Simulation summary

compound	space group	case	theory	surface formation energy [J/m2]
Y2Hg9Ge4F24	P-1	(001) surface	r2SCAN+D4	0.3
rhombohedral Re2TaTi(12-38) surface	R-3m, No. 166	-	DFT-r2SCAN	3.5